First-principles data

CaLaAgSe3 (space group P21/m); r2SCAN+SOC; electron effective mass: 0.51 m_0